Computed values

With PBEsol, we obtain for ZnInPTe in R3m a C33 of 108.3 GPa, a C44 of 22.67 GPa, an isotropic Poisson ratio (VRH) of 0.297, a longitudinal sound speed in the polycrystalline material of 4.236 km/s, a polycrystalline shear wave velocity of 2.277 km/s and a Debye temperature derived from elastic moduli of 253.9 K.